First-principles data

PET-OMat-S+D3(BJ) (machine-learned potential) gives Li₃CuO₃ in P4₂/mnm, tetragonal (+3% biaxial strain in (001), no Poisson relaxation) an energy relative to the unstrained cell of 9.472 meV/atom and a mean in-plane stress, positive in tension of 5.244 GPa.
DFT (LDA) gives Ag₇In₃ in P3m1, trigonal (biaxially strained by -2.25% in the (0001) plane) (remark: doubtful) an energy relative to the unstrained cell of 11.49 meV/atom.
PET-OMAD-S+D3(BJ) (machine-learned potential) gives 2H-WSe₂ (biaxially strained by +3% in the (0001) plane) an energy relative to the unstrained cell of 25.84 meV/atom and a mean in-plane stress, positive in tension of 6.968 GPa.
PET-OMat-S (machine-learned potential) predicts that Sc2LuAlO6 in P-6m2 (-1.5% uniaxial strain along [0001]) has an energy relative to the unstrained cell of 1.723 meV/atom and a uniaxial stress, positive in tension of -3.018 GPa.
DFT (r2SCAN) predicts that BaSrTi2O6 in P4/mmm (+3% shear strain between [110] and [001]) has an energy relative to the unstrained cell of 3.845 meV/atom and a shear stress of 3.475 GPa.
DFT (PBEsol) gives Cs₄SeS₄ in P4̄3m, cubic (biaxially strained by +4.5% in the (111) plane) an energy relative to the unstrained cell of 7.796 meV/atom and a mean in-plane stress, positive in tension of 0.677 GPa.
PET-OMAD-S (machine-learned potential) gives Sc2InGaO6 in R3 (+3% uniaxial strain along [1-100], other dimensions held) an energy relative to the unstrained cell of 9.058 meV/atom and a uniaxial stress, positive in tension of 8.371 GPa.
DFT (PBE) predicts that ordered HgSe₀.₅Te₀.₅ in P4̄m2, tetragonal (+3.6% shear, axes [110] and [001]) has an energy relative to the unstrained cell of 2.375 meV/atom and a shear stress of 0.636 GPa.
DFT (PBE) predicts that α-Si₃N₄ (+2.4% biaxial strain in (0001), no Poisson relaxation) (remark: doubtful) has an energy relative to the unstrained cell of 19.51 meV/atom.
SevenNet-0 (machine-learned potential) gives CuPt-ordered In₀.₅Ga₀.₅Sb in R3m, rhombohedral (-1.2% uniaxial deformation along [0001]) an energy relative to the unstrained cell of 0.586 meV/atom and a uniaxial stress, positive in tension of -0.478 GPa.
DFT (PBE) gives Na₂LiClBr₂ in P3m1, trigonal (-3% biaxial strain in (0001), no Poisson relaxation) an energy relative to the unstrained cell of 7.858 meV/atom and a mean in-plane stress, positive in tension of -1.828 GPa.
DFT (r2SCAN) gives a sheet of BN (strained -1.5% along both in-plane axes) an energy relative to the unstrained cell of 15.18 meV/atom and a mean in-plane stress, positive in tension of -5.977 N/m.